rutile TiO2 in P42/mnm, Co on Ti's site, charge +1, spin 1, about C1 symmetry, nucleus: Ti with 6 O at 1.82 to 2.17 Å, 2.17 Å from the atom with the most spin; DD-PBE0 on HSE06 geometries (remark: not checked against measurements; this charge is never the stable one; the sign means little, as η is near 1); quadrupole coupling eQVzz/h of ⁴⁷Ti 25.4 MHz